Simulation summary

Q: What does r²SCAN give for Ca$_3$Mg$_7$Cu$_2$ (R$\bar{3}$m)?
A: The electrons per atom (filled shells, Cu 3d) is 9.9 and the band centre from the Fermi level (filled shells, Cu 3d) is -3.03 eV.